Crystal & Space group & System & Functional & Theoretical band gap [eV] \\
\hline
Mo4SeS7 & Cm & - & HSE06@PBE & 1.22 \\
ordered AlAs$_{0.5}$Sb$_{0.5}$ & Pmn2$_1$ & -4.5% [010] uniaxial strain, lateral dimensions fixed & PBE+D3(BJ) & 0.78 \\